Q: What does CCSD(T)//ωB97X-D3(BJ) give for the gas-phase reaction of Ru(CO)3 with CH3CH2I giving the oxidative-addition product Ru(C2H5)I(CO)3 (remark: the same calculation in ωB97M-V missed its lab check on activation energies; a lower saddle may exist; part of the path wasn't followed, so the barrier may be higher; backside and radical paths weren't searched; its basis overbinds saddles with such heavy atoms, so the barrier is probably too low)?
A: The enthalpy of the singlet transition state relative to the separated reactants at 298 K is -90.8 kJ/mol.

Q: What does PW6B95-D3(BJ)//ωB97X-D3(BJ) give for the gas-phase reaction Al(CH3CH(CH3)O)(CH3)2 + Si(OH)3(Si(OH)3) → Al(Si(OH)3)(CH3)2 + Si(OH)3(OCH(CH3)2) (second reactant: a molecular model of an oxygen vacancy, which is an Si-Si bond; surface modeled: silica) (remark: not checked against measurements; another of the model's groups binds in the highest saddle, which may lie too low)?
A: The enthalpy of the singlet transition state for step 1 of 2 relative to the separated reactants at 298 K is -44.6 kJ/mol.

Task: estimate the PW6B95-D3(BJ)//ωB97X-D3(BJ) result for the gas-phase ligand-exchange reaction NbBr5 + AlH3 → NbHBr4 + AlH2Br (remark: not checked against measurements).
Answer: enthalpy of the singlet transition state for step 2 of 2 relative to the separated reactants at 298 K -116.7 kJ/mol

Task: estimate the PW6B95-D3(BJ)//ωB97X-D3(BJ) result for the gas-phase reaction RuCp2 + SiH(OSiH3)3 → RuHCp + Si(OSiH3)3(cyclo[CHCHCHCHCH]) (second reactant: a molecular model of a hydride; surface modeled: silica) (remark: not checked against measurements).
Answer: enthalpy of the singlet transition state for step 2 of 2 relative to the separated reactants at 298 K 199.1 kJ/mol

Q: What does PBE0-D3(BJ)//ωB97X-D3(BJ) give for the gas-phase reaction Al(CH3CH(CH3)O)(CH3)2 + HOSiH2OSiH2OH → Al(OSiH2OSiH2OH)(CH3CH(CH3)O)(CH3) + CH4 (path: direct proton transfer from the second OH; second reactant: a molecular model of a pair of neighbouring silanols; surface modeled: silica) (remark: not checked against measurements)?
A: The enthalpy of the singlet transition state for step 2 of 2 relative to the separated reactants at 298 K is -149.8 kJ/mol.

Task: estimate the r2SCAN-D4//ωB97X-D3(BJ) result for the gas-phase ligand exchange TiBr4 + Zn(C2H5)2 → Ti(C2H5)Br3 + Zn(C2H5)Br (remark: not checked against measurements; part of the path wasn't followed, so the barrier may be higher).
Answer: enthalpy of the singlet transition state relative to the separated reactants at 298 K 5.7 kJ/mol

Task: estimate the r2SCAN-D4//ωB97X-D3(BJ) result for the homogeneous gas-phase silylation step PtCl2(CO)2 + SiH2Cl2 → Pt(SiHCl2)Cl(CO)2 + HCl (remark: not checked against measurements; a lower saddle may exist).
Answer: enthalpy of the singlet transition state for step 2 of 2 relative to the separated reactants at 298 K 82.8 kJ/mol

Task: estimate the CCSD(T)//ωB97X-D3(BJ) result for the gas-phase reaction of RhCl(CO) with HI giving the oxidative-addition product RhHClI(CO) (remark: the same calculation in ωB97M-V missed its lab check on activation energies; part of the path wasn't followed, so the barrier may be higher; its basis overbinds saddles with such heavy atoms, so the barrier is probably too low).
Answer: transition-state enthalpy at 298 K (relative to the separated reactants, triplet path) -22.6 kJ/mol